Computed values

Crystal  Space group  Case  Method  Remark  ΔEf [eV]
orthorhombic Hf2ZrCN2  Imm2, No. 44  neutral missing hafnium atom (site 1 of 2), 30 atoms per supercell, pure elements as reference  AM05  doubtful: it includes the strain energy of another functional's geometry  4.7
orthorhombic NbW2MoSe8  Pmm2, No. 25  neutral selenium antisite on the tungsten site (site 1 of 2), 24 atoms per supercell, pure elements as reference  DFT (PBE)  doubtful: it includes the strain energy of another functional's geometry  4.6